Simulation summary

Compound	Symmetry	Case	Functional	Remark	Result
[TeO2F2(OH)2]²⁻ dissolved in water	-	octahedral, singlet	ωB97M-V/SMD//B3LYP-D4 with no outer waters	-	intrinsic atomic orbital charge on Te 2.80 e; mean intrinsic atomic orbital charge per F ligand -0.69 e; mean intrinsic atomic orbital charge per hydroxide ligand -0.55 e; mean intrinsic atomic orbital charge per oxo ligand -1.16 e; intrinsic atomic orbital charge on the most positive H 0.397 e
zinc-blende InP	F-43m	N on P's site, neutral, 1e20 defects/cm³, 300 K, relaxation-time approximation	HSE06 (partly with r²SCAN force constants) + T-matrix and Boltzmann transport	the same calculation in r2SCAN missed its lab check	phonon frequency (below which 50% of the heat is carried) 1.4 THz; phonon mean free path (below which 50% of the heat is carried) 660 nm
one sulfur atom incorporated on the molybdenum sublattice of Mo3Si at 4.1 Å below the silicon-terminated (110) face	-	-	r²SCAN+rVV10 on rescaled rev-vdW-DF2 geometries	the same calculation in rev-vdW-DF2 missed its lab check on pure metals	substitution energy (S taken from gaseous H2S minus H2, Mo returned to solid Mo) 1.95 eV
an isolated pair of neutral Mg and Mo atoms	-	lowest electronic state found, positive if the Mo end is positive	scalar-relativistic r²SCAN	-	dipole moment (0.2 Å apart) -0.95 D; dipole moment (0.25 Å apart) 1.21 D; dipole moment (0.3 Å apart) 2.02 D; dipole moment (0.35 Å apart) 3.21 D; dipole moment (0.4 Å apart) 4.36 D; dipole moment (0.45 Å apart) -0.94 D
self-trapped holes (a peroxide at charge +2) in amorphous In-Ga-Zn oxide (In:Ga:Zn = 3:1:2)	-	on atoms within a few Å of an O site at the top of the valence band, originally bonded to Ga at 1.97 Å, Zn at 1.97 Å, Zn at 2.01 Å, Zn at 2.03 Å, Fermi level at the conduction band minimum, against the perfect film	DFT-HSE06	a learned potential made the glass; not checked against measurements, and a related check on crystals missed; a single hole may be bound too weakly; one site in one model	formation energy (charge +1) 1.65 eV
rutile phase of TiO2	-	(110) film at +1% biaxial strain, space group Imma, the ideal rutile cell's axes a ≤ b	DFT (LDA)	the same calculation in r2SCAN+rVV10 missed its lab check; r2SCAN+rVV10 missed a lab check of how strain shifts anatase's soft mode; undoped rutile TiO2 comes out much too soft	soft-mode frequency along a 89 cm-1; soft-mode frequency along b 89 cm-1; soft-mode frequency along c 60 cm-1; soft-mode share of the ionic permittivity along a 0.28; soft-mode share of the ionic permittivity along b 0.28; soft-mode share of the ionic permittivity along c 0.67
single adatom of Cu on the Ir(111) substrate capped with one pseudomorphic Pt layer	-	-	r²SCAN+rVV10	the added element's arrangement is assumed	distance to the nearest Pt atom (at its lowest site) 2.49 Å; height above the clean surface's outermost atom (at its lowest site) 1.92 Å; Bader charge (at its lowest site) 0.36 e; magnitude of its Hirshfeld spin moment (at its lowest site) 0.00 μB; energy in the hcp hollow less that in the fcc hollow 0.061 eV
dissociative electron attachment to gas-phase CoF(CO)3 yielding F⁻ and Co(CO)3	-	-	r²SCAN-D4//ωB97X-D3(BJ)	not checked against measurements; a ground state's spin is unsure	thermochemical threshold energy at 0 K 0.85 eV
H-covered Si(100)-(2×1) at 1 ML (one H per dimer atom)	-	reaction Si-H* + SiMe3(NC4H8) → Si-SiMe3* + pyrrolidine (ligand exchange on a hydrogen-ended surface), 1.18 nm² cell	rev-vdW-DF2//r²SCAN+rVV10	not checked against measurements	activation barrier (from the adsorbed state) 1.15 eV; transition-state energy (relative to the separated reactants) 0.63 eV; reverse barrier (from the adsorbed products) 0.89 eV; overall barrier (largest rise from any state to a later one, desorption included) 1.15 eV
the aqueous cleavage of the Ge-H bond of Ge(GeH3)(OH)2-H (a cluster model of germanium) by HF	-	3 further explicit waters, etchant at 1 mol/L, associative path	ωB97M-V/C-PCM//B3LYP-D4	this method missed its lab check; ωB97M-V's barriers for Ge and SiGe are far above those from measured etch rates	Gibbs energy barrier at 25 °C (largest rise from the reactants or any minimum reached first) 113.7 kJ/mol; log10 of the Eyring rate per bond in s⁻¹ (25 °C, 1 mol/L of etchant) -7.1
wurtzite Ga0.75Sc0.25N with Al on 25% of the cation sites	-	stress-free, one quasi-random Ga24Sc12Al12N48 cell, uniform polarization reversal through the layered hexagonal structure	r²SCAN+rVV10	-	spontaneous polarization (half the charge switched along c) 120.3 μC/cm²; mean travel of the anions relative to the cations 1.173 Å; effective charge of an anion over its travel -3.00 e
amorphous In-Ga-Zn-O (In:Ga:Zn = 2:1:3)	-	Ga atom (neighbours O at 1.81, 1.86, 2.09 and 2.10 Å; nearest metal Zn at 2.92 Å; 1.85 Å from the defect) with the most spin in its sphere at an O vacancy (charge +1; the missing O was bonded to 2 In, 1 Ga and 1 Zn; nearest metals Ga at 1.8 Å, In at 2.3 Å, In at 2.4 Å, Zn at 2.5 Å and Ga at 3.2 Å)	HSE06 on r²SCAN geometries	a learned potential made the glass; it may ionize in a larger cell; this form is never the stable one in HSE06	net s spin on the atom (in its PAW sphere) 0.057 electrons; net p spin on the atom (in its PAW sphere) 0.053 electrons; net d spin on the atom (in its PAW sphere) 0.012 electrons
gas-phase bond fission of AsO2Br yielding AsO2 + Br	-	-	ωB97M-V//ωB97X-D3(BJ)	not checked against measurements	bond dissociation energy at 0 K 1.98 eV
reaction Mo((CH3)3CN)* → Mo(CH3C(CH2)(CH3)N)* + H* on Mo(110)	-	-	harmonic transition-state theory on RPBE//rev-vdW-DF2	the barrier may be too low, as DFT didn't follow the whole path	log10 of the backward rate constant in s⁻¹ (300 °C, per site at unit coverages) 5.9
aqueous hydrolysis of the Si-N bond of SiF3-NHSiH3 (Si3N4 cluster model) assisted by F⁻	-	3 further explicit waters, etchant at 1 mol/L, associative path	LC-ωPBE-D3(BJ)/SMD//B3LYP-D4	this method missed its lab check; another path, with a much lower barrier, may be taken instead; ωB97M-V's Si-N barriers are far below those from measured etch rates	Gibbs energy barrier at 25 °C (largest rise from the reactants or any minimum reached first) 71.4 kJ/mol; log10 of the Eyring rate per bond in s⁻¹ (25 °C, 1 mol/L of etchant) 0.3
gaseous Ru(PH3)	-	name: (phosphine)ruthenium	ωB97M-V//ωB97X-D3(BJ)	a species has a lower, rearranged form	change in the cation's energy on relaxing from the neutral's geometry -0.25 eV
Al-terminated θ-CuAl2(100) roughened by 0.5 monolayer of its own atoms on random lattice sites	-	mean of 2 samples, cut with its top layer 1.09 Å above the next (Al) layer, 115 Å² surface cell	DFT-r2SCAN	not checked against measurements; the bare face reconstructs in this cell	fraction of reflected electrons that keep their in-plane wavevector 0.43; fraction of electrons reflected into another band 0.48
reaction CrCl2(g) + e⁻ → CrCl⁺(g) + Cl⁻(g) + e⁻	-	-	B2GP-PLYP-D3(BJ)//ωB97X-D3(BJ)	not checked against measurements	thermochemical threshold energy at 0 K 8.49 eV
gas-phase DEA reaction e⁻ + ZrCl → Zr + Cl⁻	-	-	B2GP-PLYP-D3(BJ)//ωB97X-D3(BJ)	not checked against measurements; a ground state's spin is unsure; an atom's spin-orbit lowering may be too small	thermochemical threshold energy at 0 K 1.11 eV
amorphous In-Zn-O with In:Zn = 2:1	-	Zn atom (bonded to 4 O; 3.32 Å from the defect) at interstitial H (charge -1; as H on metal; nearest metals Zn at 1.6 Å, Zn at 1.7 Å, In at 3.0 Å, Zn at 3.3 Å and In at 3.4 Å)	LAK on r²SCAN geometries	such values missed their lab check; a learned potential made the glass; usually not the lowest form at this charge	quadrupole coupling C_Q of ⁶⁷Zn -20.8 MHz
a stack of MoSe2, WSe2 and MoSe2 (bottom to top) in AbA BaB AbA stacking	-	sites lettered from the bottom, anions in capitals, strained to a common lattice	DFT (LDA)	not checked against measurements; the LDA lacks long-range dispersion	interlayer binding energy (per interface) 13.51 meV/Å²
amorphous form of In2O3	-	In atom (with a share of the trapped electrons; neighbours O at 2.09, 2.16, 2.24 and 2.26 Å; nearest metal In at 3.11 Å; 2.04 Å from the defect) at an O vacancy (charge 0; the missing O was bonded to 3 In; nearest metals In at 1.7 Å, In at 2.0 Å, In at 2.6 Å, In at 3.8 Å and In at 3.8 Å)	DFT-r2SCAN	a learned potential made the glass; it may ionize in a larger cell	gain of s electrons in the atom's sphere (relative to the same atom without the defect) 0.09
(2×2)-O/Ru(0001) (0.25 ML, hcp hollow)	-	surface Ru atom (bonded to H and 9 Ru, and to Al of the adsorbate; 1.2 Å below the adsorbate-free surface's top heavy atom; one of 2 alike) beside reacted AlH3(NMe3) (split into C3H11AlN (on O and Ru) and H (on Ru)), coverage 0.99 per nm²	PBEsol ΔSCF on r²SCAN+rVV10 geometries	its lab check passed, but had no case like this; other products may be lower	core-level Ru 3d5/2 binding energy (from the Fermi level, calibrated to one measured line) 279.71 eV; core-level Ru 3d5/2 binding-energy shift (relative to the substrate's own line) -0.28 eV
gas-phase reaction Ni(CO)3(N2) → Ni(CO)2(N2) + CO	-	-	a collision-limit estimate on CCSD(T)//PBE0-D3(BJ)	not checked against measurements	log10 of an upper bound on the high-pressure rate constant in s⁻¹ (200 °C) 4.9; log10 of an upper bound on the high-pressure rate constant in s⁻¹ (300 °C) 7.2; log10 of an upper bound on the high-pressure rate constant in s⁻¹ (400 °C) 8.7
OH-terminated β-Ga2O3(010) (5.8 terminal and 5.8 bridging groups per nm²) after exchange of 8.7 OH groups per nm² for bromine	-	1.37 nm² cell	HSE06//r²SCAN+rVV10	a rebuilt layer, which a real surface needn't reach	shift of the vacuum level from the unmodified surface (against the potential deep in the slab) 1.85 eV
Co(0001) (clean surface)	-	surface Co atom (bonded to H and 9 Co, and to C of the adsorbate; 0.1 Å above the adsorbate-free surface's top heavy atom) beside reacted RuCp2 (split into C10H9Ru (on Co) and H (on Co)), coverage 1.19 per nm²	r²SCAN on r²SCAN+rVV10 geometries	other products may be lower	Bader charge of Co (ground state) 0.21 e; Bader charge of Co (with the core hole, counting its charge) 0.06 e; local spin moment of Co (ground state) 1.82 μB; local spin moment of Co (with the core hole) 0.42 μB
W2N	I41/amd	randomly placed O atoms on N sites, 6.2 per 100 lattice sites, or 19% of the N sites	r²SCAN on PBEsol geometries	-	density of states at the Fermi level 0.54 states/(eV atom)
an isolated pair of neutral Co and W atoms	-	lowest electronic state found, head-on collision, by centre-of-mass energy	scalar-relativistic ωB97M-V	not checked against measurements; lacks spin-orbit coupling, which matters here	distance of closest approach (at 1 eV) 1.764 Å; distance of closest approach (at 3 eV) 1.627 Å; distance of closest approach (at 10 eV) 1.449 Å; distance of closest approach (at 30 eV) 1.266 Å; distance of closest approach (at 100 eV) 1.048 Å
transformation of surface-bound Ti(NH3)Br into surface-bound Ti(HBr)(NH2) on the nitrogen/titanium-terminated (100) face of TiN	-	-	RPBE//rev-vdW-DF2	this method puts whole depositions too far uphill	reaction energy (each species adsorbed separately) 1.55 eV
polar Pca2₁ phase of HfO2 with 6.25 cat.% Ca and 6.25 cat.% Mo	-	stress-free, one quasi-random Hf28Ca2Mo2O64 cell	r²SCAN+rVV10	not checked against measurements	lattice constant a 5.237 Å; lattice constant b 5.027 Å; lattice constant c 5.056 Å
CH3NH2 adsorbed on Sc/Si-terminated ScSi(010) (axes c < a < b)	-	-	rev-vdW-DF2	this method missed its lab check; the program warned about an electronic state	adsorption energy (negative if bound) -1.17 eV; formation energy (against CH4(g), NH3(g) and H2(g)) -0.13 eV
cuprite cuprous oxide	-	iron interstitial defect	r²SCAN with HSE06 band edges	a lower state may be missing; a further charge may be stable	highest stable charge 2 e; lowest stable charge 0.00 e